First-principles data

According to DFT (r2SCAN), Dion–Jacobson Ba2CsNb3O10 has a net magnetic moment μ of 0.0 μB per atom.
At the DFT (r2SCAN) level, FrAtBr in I4/mmm shows a net magnetic moment μ of 0.0 μB per atom.
At the DFT (r2SCAN) level, CsMnTcF6 in Imma shows a net magnetic moment μ of 0.0 μB per atom.
According to DFT-PBE, B6LiTaW2 in P-1 has a net magnetic moment μ of 0.0 μB per atom.
At the HSEsol level, AgBr6Cs2Ga in P4/mmm shows a net magnetic moment μ of 0.0 μB per atom.
According to DFT (r2SCAN), MnRu2V in Fm-3m has a net magnetic moment μ of 1.0 μB per atom.
According to r²SCAN+rVV10, BiCsInSb in C2/m has a net magnetic moment μ of 0.0 μB per atom.
According to DFT (r2SCAN), Al3Fe5 in I4/mmm has a net magnetic moment μ of 1.5 μB per atom.